Calculated properties

[r²SCAN+rVV10] substrate-free ZrO2 film with a thickness of 8 cation layers, cut parallel to the (111) plane of the polar Pca21 crystal, 4 adsorbed H2O per face in a 46 Å² cell, negative face given 1 H⁺ taken from the positive face, polar direction c (remark: not checked against measurements): avg. cation Bader charge, cation layer no. 1 from positive polar face = 2.68 e, avg. cation Bader charge, cation layer no. 2 from positive polar face = 2.68 e, avg. cation Bader charge, cation layer no. 3 from positive polar face = 2.68 e, avg. cation Bader charge, cation layer no. 4 from positive polar face = 2.68 e, avg. cation Bader charge, cation layer no. 5 from positive polar face = 2.68 e, avg. cation Bader charge, cation layer no. 6 from positive polar face = 2.68 e